Calculated properties

cubic Mo in Im-3m, #229, (100) cleavage through a layer of substitutional Al on Mo sites, Γ_Al = 2.52 nm⁻² (1 per 4 primitive 2D cells), cell charge q = 0, cleaved between atomic planes spaced by 1.58 Å; r2SCAN+rVV10 on r2SCAN geometries (remark: not checked against measurements; r2SCAN probably overstates the clean faces' magnetism); relaxed work of separation W$_{sep}$ (both surfaces combined): 6.95 J/m2
clean bixbyite In$_2$O$_3$(111), reaction InCl3(THF)* + THF(g) → InCl3(THF)2* at a top In atom (originally bonded to 5 O), surface unit cell of 1.78 nm²; HSE06-D3(BJ)//r2SCAN+rVV10 (remark: not checked against measurements; a state may be metastable); reaction energy of the ligand's uptake: -0.78 eV
hexagonal TaB$_2$ in P6/mmm, #191, gold diffusing by the vacancy mechanism, substituting for Ta, as a complex with a vacant Ta site; r2SCAN (remark: this method missed its lab check; the ideal crystal is unstable in this method); activation energy for diffusion with a frozen-in vacancy concentration: 4.51 eV
cubic MgZn$_3$Se$_4$ in P-43m, #215, bismuth-for-magnesium substitution (BiMg), atomically ordered alloy; HSE06; photoluminescence linewidth at 300 K for recombination of a valence-band hole with the defect in charge state 0: 0.48 eV
the gas-phase abstraction Cu(P(CH3)3)Cp + O → Cu(P(CH2)(CH3)2)Cp + OH; r2SCAN-D4//ωB97X-D3(BJ) (remark: the same calculation in ωB97M-V missed its lab check on activation energies; the saddle lies below the separated products); enthalpy of activation at 298 K (triplet pathway, from separated reactants): -151.8 kJ mol⁻¹
wurtzite AlN in P63mc, Ti on Al's site next to Zn on Al's site, in its lowest form at each charge; HSE06 (remark: its two charges lie on unlike sites or axes; not checked against measurements); (-/0) level relative to the valence band maximum: 4.09 eV; dε(0/-1)/dP, referenced to the VBM: 15 meV/GPa; pressure coefficient of E$_C$ − ε(0/-1): 28 meV/GPa
gaseous RuMeCl, name: chloro(methyl)ruthenium; G0W0@ωB97X-D3(BJ)//ωB97X-D3(BJ) (remark: not checked against measurements; a ground state's spin is unsure); BE of occupied level 13 (levels counted from the highest, degeneracies grouped): 14.5 eV; BE of occupied level 14 (levels counted from the highest, degeneracies grouped): 22.0 eV; BE of occupied level 15 (levels counted from the highest, degeneracies grouped): 23.9 eV
antipolar Pbca phase of ZrO$_2$ with Ga substituted on 12.5% of the cation sites and 3.12% of the O sites vacant for charge compensation, on a (111) polar-phase template at 0% epitaxial strain, in its own energetically favored orientation, one Zr$_{28}$Ga$_4$O$_{62}$ quasirandom configuration; LDA (remark: not checked against measurements); pseudocubic short-axis length: 4.977 Å; pseudocubic lattice parameter b$_{pc}$, with a$_{pc}$ ≤ b$_{pc}$ ≤ c$_{pc}$: 5.023 Å; longest pseudocubic lattice constant: 5.187 Å
Nb(CH$_3$)$_3$Cl$_2$* → Nb(CH$_3$)$_2$Cl$_2$* + CH$_3$* on Si-terminated NbSi$_2$(10-12) with 13.7 preadsorbed Si atoms/nm², 1.53 nm² surface supercell; rev-vdW-DF2 (remark: this method missed its lab check on clean surfaces' barriers; the layer has a lower arrangement that the search missed; the barrier may be too high, as the path starts above the reactants' lowest state); transition-state energy referenced to the vapor-phase reactant: -0.17 eV; transition-state energy relative to that on the clean surface, both referenced to the gas phase: 1.38 eV
hexagonal La$_2$O$_3$ in P-3m1, #164, chromium-for-lanthanum substitution (CrLa), net charge 0, electron spin 3/2, roughly Cs local symmetry; PBEsol on HSE06 geometries; spin population summed over all Cr atoms: 2.66 electrons; spin population summed over all La atoms: 0.08 electrons; spin population summed over all O atoms: 0.26 electrons
OH-terminated amorphous InGaZnO$_4$ (6.9 OH nm⁻²), C atom (in C3H7AlO; bonded to 3 H and C; one of 2 alike) of the adsorbed product of the step O-H* + O-AlMe(OiPr)* → (O)2Al(OiPr)* + CH4 (earlier: AlMe2(OiPr) monomer binds at O-H and loses Me as CH4), surface coverage 0.86 nm⁻²; r2SCAN on r2SCAN+rVV10 geometries (remark: one small patch, and a learned potential made the glass; the surface is metastable, as it has a lower form; the product may have lower forms); Q$_{Bader}$ of C (ground state): -0.04 e; Bader charge on core-ionised C, counting the hole's positive charge: -1.12 e; core-hole-induced increase in the adsorbate's Bader electron count (overestimates CT): 0.11; max–min spread in initial-state C 1s chemical shifts among like atoms: 0.12 eV
gaseous Mn(SiH3)(CO)5, name: pentacarbonyl(silyl)manganese; binary-encounter-Bethe (BEB) theory on Hartree-Fock orbitals with an ωB97M-V threshold (remark: not checked against measurements; its ionization threshold is unsure); ionization rate constant K$_{iz}$ for Maxwellian electrons at T$_e$ = 2 eV: 4.3e-16 m³/s; ionization rate constant K$_{iz}$ for Maxwellian electrons at T$_e$ = 3 eV: 3.1e-15 m³/s; ionization rate constant K$_{iz}$ for Maxwellian electrons at T$_e$ = 5 eV: 2e-14 m³/s; ionization rate constant K$_{iz}$ for Maxwellian electrons at T$_e$ = 10 eV: 1.1e-13 m³/s
Zn-on-Hf substitutional defect near the amorphous HfO$_2$/amorphous InGa$_3$Zn$_2$O$_8$ heterointerface, interface 2, depth 0.9 Å into a-HfO$_2$, 6 oxygen neighbors; HISS (remark: one site in one model; involves a charge at which the stack's own anions bond to each other; the same calculation in HSE06 missed its lab check); (0/-2) charge transition level above the VBM of amorphous InGa$_3$Zn$_2$O$_8$: 2.25 eV
zinc-blende SiGe in F-43m, #216, copper-for-silicon substitution (CuSi), ordered alloy, total magnetic moment 0 μB for q = -1 and 1 μB for q = -2; HISS (remark: the spin is unsure; such values missed their lab check); E$_{em}$ for electron capture at q = -1 (vertical, if radiative): 0.43 eV; vertical optical ionization energy, electron to the conduction band, initial charge state -2: 0.63 eV; vertical luminescence energy for valence-band hole capture, initial defect charge -2: 0.72 eV; E$_{abs}$ for hole photoemission to the valence band from q = -1 (vertical): 0.92 eV
monoclinic HfO2 in P21/c, W on Hf's site next to a vacancy of O, charge +1, spin 1/2, on the O site with 4 Hf at a mean 2.20 Å, about C1 symmetry, nucleus: O with 1 W at 1.94 Å and 2 Hf at 2.13 to 2.16 Å, 1.94 Å from the atom with the most spin; HSE06 (remark: the sign means little, as η is near 1); oxygen-17 quadrupole coupling constant (QCC): 2.46 MHz; η$_Q$: 0.90
hexagonal VN in P-6m2, #187, Pt impurity, chemical potentials bounded by the elemental phases or spontaneous vacancy formation, competing compounds not considered; RPBE on r2SCAN geometries (remark: the same calculation in r2SCAN missed its lab check; may not be converged with the cell's size; this route is in doubt); equilibrium activation energy Q for diffusion via N vacancies in the V-rich limit, measured from its lowest-energy site: 4.33 eV; equilibrium E$_a$ for N-vacancy-assisted diffusion from the ground-state site, N-rich: 10.17 eV